Compound	System	Functional	Remark	Result
a-SiO2 with OH coverage of 4.1 nm⁻²	Si atom (in a molecule with no bond to the surface; bonded to 3 C and Cl) of intact adsorbed SiMe3Cl, surface coverage 0.69 nm⁻²	r2SCAN on r2SCAN+rVV10 geometries	one small patch, and a learned potential made the glass; the surface is metastable, as it has a lower form	Si Bader charge (ground state) 2.78 e; Bader charge on Si in the core-hole state, including the charge of the hole 1.85 e; extra electrons in the adsorbate's Bader volumes with the core hole relative to the ground state (overestimate of charge transfer) 0.06
clean Si(100)-p(2×2) surface with asymmetric dimers	surface Si atom (bonded to H and 3 Si; 0.3 Å below the adsorbate-free surface's top heavy atom) beside reacted HI (split into I (on Si) and H (on Si)), surface coverage 0.85 nm⁻²	r2SCAN on r2SCAN+rVV10 geometries	other products may be lower	Si Bader charge (ground state) 0.77 e; Bader charge on Si in the core-hole state, including the charge of the hole -0.68 e